Computed values

Calculations on InGa2N3 (space group Cmc21) with PBE0@PBE yield a theoretical smallest direct gap of 2.796 eV. With vdW-DF-C09, we obtain for LaTi2ScO6 (space group Cm) a density of states within about 0.2 eV of the Fermi level of 0.367 states/eV per atom.